Crystal & Space group & System & Method & Remark & Result \\
\hline
SiHCl3(ads) → SiCl3(ads) + H(ads) over Cp-precovered (1.9 per nm²) Ni/Si-terminated NiSi(111) & - & 1.54 nm² cell & rev-vdW-DF2 & this method missed its lab check on clean surfaces' barriers; the saddle is mainly another motion than the bond's breaking & activation barrier from the adsorbed reactant 0.25 eV; energy of the transition state relative to the gas-phase reactant -0.24 eV \\
regular Ge-Ge bond with 2 added F atoms near the GeO2/Ge(001) interface & - & 1.1 Å into the Ge from interface 1 & hybrid DFT (HSE06) & one site in one model; not checked against measurements & binding energy (positive if bound) relative to 2 separate atoms of interstitial F 7.5 Å into the Ge (Fermi level at the VBM of Ge) 2.73 eV; binding energy (positive if bound) relative to 2 separate atoms of interstitial F 7.5 Å into the Ge (Fermi level at mid-gap of Ge) 2.48 eV; binding energy (positive if bound) relative to 2 separate atoms of interstitial F 7.5 Å into the Ge (Fermi level at the CBM of Ge) 1.81 eV \\
2H-AlN & - & (C_N–C_N) defect complex, charge -1, spin 1/2, about Cs symmetry, nucleus: Al with 3 N at 1.90 to 1.91 Å and 1 C at 1.96 Å, 4.71 Å from the atom with the most spin & PBEsol on HSE06 geometries & the sign means little, as η is near 1 & quadrupole coupling eQVzz/h of ²⁷Al 1.31 MHz \\
β-Si3N4(0001) terminated with 6.0 NH2 and 6.0 NH groups per nm² & - & reaction N-H* + N-Mg(C5H5)* → (N)2Mg* + CpH (later ligand exchange; following N-H* + MgCp2 → N-Mg(C5H5)* + CpH; the grafted Mg is bonded to one N and two NH2 of the surface), 1.50 nm² cell & HSE06-D3(BJ)//r²SCAN+rVV10 & - & lowest unoccupied level of the slab (after the step, with any gaseous product gone, relative to vacuum) -0.90 eV \\
amorphous InZnO_x (In/Zn = 1/3) & - & O atom (bonded to 2 In and 2 Zn; 3.43 Å from the defect) at interstitial H (charge +1; as a hydroxyl; nearest metals Zn at 2.3 Å, Zn at 2.4 Å, Zn at 2.5 Å, Zn at 2.8 Å and In at 3.3 Å) & LAK on r²SCAN geometries & such values missed their lab check; a learned potential made the glass; includes a lasting rearrangement of the glass & quadrupole coupling C_Q of ¹⁷O 1.88 MHz \\
Ru & P6_3/mmc & ordered substitutional alloy with Hf occupying 1/16 of the Ru sites, neutral Ru15Hf cell of symmetry P-6m2 & DFT (r2SCAN) & good to about 1 Å³ & volume change per Hf atom (from the pure host) 6.1 Å³ \\
the reaction N(CH3)2* → CH3NCH2* + H* on Si-terminated Mo3Si(110) precovered with 11.8 O per nm² & - & 1.35 nm² cell & harmonic transition-state theory on optB88-vdW//rev-vdW-DF2 & the same calculation in rev-vdW-DF2 missed its lab check on clean surfaces' barriers; the surface itself rearranges; the layer has a lower arrangement that the search missed & log10 of the forward rate constant in s⁻¹ (200 °C) 3.1; log10 of the forward rate constant in s⁻¹ (300 °C) 4.7; log10 of the forward rate constant in s⁻¹ (400 °C) 5.9 \\
hexagonal GaN & - & Pt_Ga center, charge -1, spin 1, about C3v symmetry, nucleus: Ga with 4 N at 1.93 to 1.95 Å, 6.38 Å from the atom with the most spin, mean of 6 alike & PBEsol on HSE06 geometries & the isotropic part lacks core polarization & isotropic ⁶⁹Ga hyperfine coupling a 5.18 MHz; axial ⁶⁹Ga hyperfine coupling b (A∥ = a + 2b) 0.35 MHz \\
amorphous-phase InGaZnO4 & - & reaction Zn-O + HCl → Zn-Cl + H-O of one molecule with one Zn-O bond, at one 2.05 Å bond picked for a low transition state, with the attacked Zn bonded to 4 O, and the leaving O to 2 Ga and 2 Zn at angles of 99°, 113° and 126° to the bond & rev-vdW-DF2 on r²SCAN+rVV10 geometries & the same calculation in r2SCAN+rVV10 missed its lab check on reaction energies; a learned potential made the glass; other bonds change too; the search is unsure in glasses with a metal; the molecule falls apart with no barrier & reaction energy (from the free gas and the empty glass, negative if favourable) -0.14 eV \\
α-cristobalite SiO2(101) with 4.9 single silanols per nm² & - & O atom (in C2CoNO3; bonded to C; one of 2 alike) of the adsorbed product of the step Co(CO)3(NO) → Co(CO)2(NO)* + CO, coverage 0.61 per nm² & HSE06 ΔSCF on r²SCAN+rVV10 geometries & its lab check passed, but had no case like this; the product may have lower forms & core-level O 1s binding energy (from the vacuum level of the adsorbate-free surface, calibrated to one measured line) 539.25 eV; core-level O 1s binding-energy shift (relative to the substrate's own line) 1.30 eV \\
silver atom replacing molybdenum in a free-standing 2H-MoTe2 monolayer & - & - & dielectric-dependent range-separated hybrid r²SCAN & the defect holds the carrier little better than the perfect sheet does; such values missed their lab check & transition level above valence band (-1/-2) 1.86 eV; transition level below conduction band (-1/-2) 0.04 eV; transition level relative to the vacuum level (-1/-2) -3.53 eV \\
amorphous GaZnO_x (Ga/Zn = 1/1) & - & Ga atom (neighbours O at 1.81, 1.85 and 1.86 Å; H at 1.80 Å; nearest metal Zn at 2.86 Å; 1.65 Å from the defect) at an O vacancy holding one H (charge 0; as H on metal; the missing O was bonded to 2 Ga and 1 Zn; nearest metals Ga at 1.7 Å, Ga at 1.9 Å, Zn at 2.3 Å, Zn at 3.0 Å and Zn at 3.3 Å) & LAK on r²SCAN geometries & not checked against measurements; a learned potential made the glass; it may ionize in a larger cell; the isotropic part lacks core polarization; this form is never the stable one in HSE06 & isotropic ⁶⁹Ga hyperfine coupling 881 MHz; principal ⁶⁹Ga hyperfine value (smallest in size) 840 MHz; principal ⁶⁹Ga hyperfine value (middle in size) 844 MHz; principal ⁶⁹Ga hyperfine value (largest in size) 959 MHz \\